Calculated properties

Formula	Case	Functional	Remark	ω_harm [cm⁻¹]
(101) surface of α-cristobalite SiO2 with 4.9 Q³ silanols/nm²	band of the bend of OH bonded to Si (the higher in wavenumber of 2 such; one mode per cell) at the reacting site after the step Hf-O-H* + InMe3 → Hf-O-InMe2* + CH4 (earlier: HfCl4 binds at O-H and loses Cl as HCl, then H2O replaces the grafted group's Cl with OH, releasing HCl (three times)), 1.6 nm² supercell	GGA-PBEsol	such values missed their lab check in r2SCAN+rVV10; noisy force constants; the product may have lower forms	1072